* Pt<sub>2</sub>Ge<sub>5</sub> (C2/c, No. 15): r2SCAN nearest neighbours (Pt–Ge) 2.50 Å
* BaPdGa<sub>3</sub> (Cmcm, No. 63): r2SCAN mean Bader basin volume (Ba) 25.2 Å³, mean Bader basin volume (Pd) 23.6 Å³, mean Bader basin volume (Ga) 19.9 Å³